Calculations on SrAg₅(0001) surface [#191] with r²SCAN yield a r²SCAN adsorption energy of OOH of 2.58 eV.